{"formula": "ZrCl", "case": "2D sheet", "xc": "GGA-PBE", "density of states within about 0.2 eV of the Fermi energy [states/eV per atom]": 0.249}
{"formula": "ErCuSn", "sg": "F-43m", "case": "on the lattice of ErAuSn", "xc": "WC", "density of states within about 0.2 eV of the Fermi energy [states/eV per atom]": 6.216, "Fermi velocity averaged over the Fermi surface [10⁵ m/s]": 0.364, "electron spin polarization in an energy window around EF [%]": -93.98, "largest single-site spin moment (m_max) [μ_B]": 2.504}